Formula & System & Functional & Remark & Result \\
\hline
clean Mo(110) & reaction [C5H7O2]* + Mo(C6H6)2 → [C5H7O2]Mo(C6H6)* + C6H6 at a full inhibitor layer of acetylacetone (enol) (bound by Hacac → C5H7O2* + ½ H2; 3.3 per nm²), less one molecule per cell,, A = 1.54 nm² per cell & rev-vdW-DF2//r2SCAN+rVV10 & not checked against measurements; a structure isn't fully relaxed; other bonds change too & reaction energy including product desorption, relative to the separated reactants -1.64 eV \\
RuF₅(ad) + SiCl₃(ad) → RuF₄(ad) + SiCl₃F(ad) on RuSi(110) (CsCl prototype, Ru/Si termination) & - & RPBE//rev-vdW-DF2 & this method puts whole depositions too far uphill & ΔE_rxn (species adsorbed separately) 0.01 eV \\
reaction Ni(EtCp)2* → Ni(cyclo[C(CHCH3)CHCHCHCH])(EtCp)* + H* on Si-terminated NiSi2(111) & - & RPBE//rev-vdW-DF2 & this method puts whole depositions too far uphill & ΔE_rxn (species adsorbed separately) 0.33 eV \\
elementary step CH₂CC* + O* → CHCC* + OH* on Ru(0001) & - & r2SCAN+rVV10//rev-vdW-DF2 & not checked against measurements & ΔE_rxn (species adsorbed separately) 0.72 eV \\
dissociation of adsorbed Cp into adsorbed cyclo[CCHCHCHCH] and an adsorbed H atom on the Si-terminated TaSi₂(101̄2) surface & - & rev-vdW-DF2 & not checked against measurements & ΔE_rxn (species adsorbed separately) -0.27 eV \\
clean W(110) & reaction ZrCl4 → ZrCl3* + Cl* at a full inhibitor layer of (dimethylamino)trimethylsilane (bound by SiMe3(NMe2) → SiC5H14N* + ½ H2; 2.0 per nm²), A = 1.48 nm² per cell & r2SCAN+rVV10 & not checked against measurements; the inhibitors move aside, over an unknown barrier & adsorbed-product state energy with respect to the isolated reactants -2.24 eV \\
amorphous HfO₂ with no terminating surface groups & reaction SiMe3(NMe2) → SiMe3* + NMe2* (SiMe3(NMe2) = (dimethylamino)trimethylsilane), A = 1.19 nm² per cell & optB88-vdW//r2SCAN+rVV10 & not checked against measurements; one patch of a glass that a learned potential made & energy change from isolated reactants to adsorbed products, surface annealed -2.50 eV \\
the reaction CHNH2* → CHNH* + H* on Si-terminated Mo3Si(110) & - & rev-vdW-DF2 & not checked against measurements & ΔE_rxn (species adsorbed separately) 0.34 eV \\
SiH₃Cl(ads) → SiH₂Cl(ads) + H(ads) on tetragonal MoSi₂(112) (Si termination, Si precoverage 16.9 nm⁻²) & in-plane cell area 1.24 nm² & RPBE//rev-vdW-DF2 & not checked against measurements; the surface itself rearranges; the layer rearranges into a lower form than its reference; the layer has a lower arrangement that the search missed & ΔE_rxn (species adsorbed separately) -1.35 eV \\
OCCHCO* → CHCO* + CO* on Co(0001) & - & optB88-vdW//rev-vdW-DF2 & not checked against measurements & ΔE_rxn (species adsorbed separately) -0.73 eV \\
CH₂C(O)CHC(CH₂)O* dissociation to CH₂C(O)CHC(CH)O* + H* at the (211) surface of rhodium & - & optB88-vdW//rev-vdW-DF2 & not checked against measurements & ΔE_rxn (species adsorbed separately) 0.03 eV \\
reaction of adsorbed Al(CH₃)₃ with adsorbed Ti(CH₃)Cl₃ to give adsorbed Al(CH₃)₃Cl and adsorbed Ti(CH₃)Cl₂ on Al-terminated γ-TiAl(110) & - & r2SCAN+rVV10//rev-vdW-DF2 & this method puts whole depositions too far uphill; the energy of spin polarization is rev-vdW-DF2's; the slab's lower magnetic state isn't used & ΔE_rxn (species adsorbed separately) 0.88 eV \\